Simulation summary

HfPtSe<sub>4</sub> (P2/m) by PBE+D3(BJ) → lattice constant a 5.894 Å, lattice constant b 3.741 Å, lattice constant c 6.100 Å, density 8.518 g/cm³, mean distance to the nearest neighbour 2.574 Å, β of the conventional cell 92.27 °
HfMoO<sub>5</sub> (Pm), uniaxial strain ∥ [100]: +3% by PET-OMAD-S+D3(BJ) (machine-learned potential) → volume 13.4 Å³ per atom
Pb<sub>2</sub>HfZrO<sub>6</sub> (R3m), (11-20) biaxial strain, ε = -1.2% by GGA-PBE → mean electron mass 0.35 electron masses
WMo<sub>3</sub>S<sub>6</sub>Se<sub>2</sub> (Cm), under an applied pressure of 2 GPa by r2SCAN+D3(BJ) → lattice constant a 25.01 Å, lattice constant b 3.184 Å, lattice constant c 5.511 Å, density 6.367 g/cm³, mean distance to the nearest neighbour 2.413 Å, shortest distance from Se to its first shell of neighbours 2.512 Å